Simulation summary

orthorhombic ordered GaAs0.8Sb0.2 (space group Imm2, No. 44) by PET-OMat-S (machine-learned potential) => lowest optical phonon frequency at Γ (imaginary shown as negative) 54.01 cm^-1
rhombohedral BiSbSeTe2 (space group R3m, No. 160) by PBE+D3(BJ) => lowest optical phonon frequency at Γ (imaginary shown as negative) 44.68 cm^-1
trigonal TlGaSSe (space group P3m1, No. 156) by PBE+D3(BJ) => lowest optical phonon frequency at Γ (imaginary shown as negative) 18.11 cm^-1
orthorhombic ordered AlP0.2As0.8 (space group Imm2, No. 44) by PBE => lowest optical phonon frequency at Γ (imaginary shown as negative) 77.48 cm^-1
PbSn4Se5 (space group I4/mmm) by SevenNet-l3i5 (machine-learned potential) => lowest optical phonon frequency at Γ (imaginary shown as negative) -48.24 cm^-1
orthorhombic Sc2In2AlN5 (space group Imm2, No. 44) by SevenNet-0 (machine-learned potential) => lowest optical phonon frequency at Γ (imaginary shown as negative) -213.6 cm^-1
trigonal MgCdZn2O4 (space group P3m1, No. 156) by SevenNet-l3i5 (machine-learned potential) => lowest optical phonon frequency at Γ (imaginary shown as negative) 50.44 cm^-1
tetragonal RuRh2CoAl4 (space group P4mm, No. 99) by PBEsol => lowest optical phonon frequency at Γ (imaginary shown as negative) 100.7 cm^-1
rhombohedral PtCu4 (space group R-3m, No. 166) by LDA => lowest optical phonon frequency at Γ (imaginary shown as negative) 57.59 cm^-1
orthorhombic NiPdSi2 (space group Pmn2_1, No. 31) by PBEsol => lowest optical phonon frequency at Γ (imaginary shown as negative) 110.5 cm^-1
HfZr2N3 (space group P-3m1) by PBE => lowest optical phonon frequency at Γ (imaginary shown as negative) 118.4 cm^-1
In4GaP5 (space group Imm2) by PET-MAD-S 1.6 (machine-learned potential) => lowest optical phonon frequency at Γ (imaginary shown as negative) 57.15 cm^-1